Calculated properties

Task: estimate the GGA-PBEsol result for CoPtNi2 in No. 25.
Answer: density of electronic states g(E) within roughly 0.2 eV on either side of the Fermi level 1.328 states/eV per atom, avg. Fermi velocity vF 2.200 10⁵ m/s, electron spin polarization in an energy window around EF -71.39 % and largest atomic spin magnetic moment 1.887 μB

Task: estimate the r²SCAN result for BaSnS3 in No. 156 (remark: doubtful).
Answer: density of electronic states g(E) within roughly 0.2 eV on either side of the Fermi level 0.214 states/eV per atom

Task: estimate the WC+SOC result for RuNi in No. 123.
Answer: density of electronic states g(E) within roughly 0.2 eV on either side of the Fermi level 1.388 states/eV per atom and avg. Fermi velocity vF 3.592 10⁵ m/s

Task: estimate the GGA-PBE result for Pt2GeSi in No. 123 (under an applied pressure of 8 GPa).
Answer: density of electronic states g(E) within roughly 0.2 eV on either side of the Fermi level 0.482 states/eV per atom and avg. Fermi velocity vF 6.593 10⁵ m/s

Task: estimate the GGA-PBEsol result for MnFeNi6 in No. 123 (biaxially strained by -3.6% in the (001) plane, cell otherwise fixed).
Answer: density of electronic states g(E) within roughly 0.2 eV on either side of the Fermi level 0.799 states/eV per atom, electron spin polarization in an energy window around EF -21.40 %, largest atomic spin magnetic moment 3.026 μB, E_strained − E_unstrained 45.66 meV per atom and mean biaxial stress (tension positive) -20.80 GPa

Q: What does rSCAN give for WTaC2 in No. 123 (lattice fixed to that of NbTaC2)?
A: The density of electronic states g(E) within roughly 0.2 eV on either side of the Fermi level is 0.416 states/eV per atom and the avg. Fermi velocity vF is 8.049 10⁵ m/s.

Q: What does r²SCAN give for AuSn2Sb2 in No. 15?
A: The density of electronic states g(E) within roughly 0.2 eV on either side of the Fermi level is 0.386 states/eV per atom.

Task: estimate the DFT-LDA result for InBPSb in No. 25.
Answer: density of electronic states g(E) within roughly 0.2 eV on either side of the Fermi level 0.431 states/eV per atom and avg. Fermi velocity vF 6.906 10⁵ m/s

Task: estimate the DFT-LDA result for NbMoN2 in No. 25.
Answer: density of electronic states g(E) within roughly 0.2 eV on either side of the Fermi level 0.391 states/eV per atom

Q: What does DFT-LDA give for Mn3IrAl3Sn in No. 187 (biaxially strained by -2.4% in the (0001) plane, cell otherwise fixed) (remark: doubtful)?
A: The density of electronic states g(E) within roughly 0.2 eV on either side of the Fermi level is 0.759 states/eV per atom and the electron spin polarization in an energy window around EF is 38.16 %.

Task: estimate the RPBE result for Nb.
Answer: density of electronic states g(E) within roughly 0.2 eV on either side of the Fermi level 1.470 states/eV per atom and avg. Fermi velocity vF 5.762 10⁵ m/s

Q: What does GGA-PBE give for Nb4TaN5 in P-6m2?
A: The density of electronic states g(E) within roughly 0.2 eV on either side of the Fermi level is 0.097 states/eV per atom.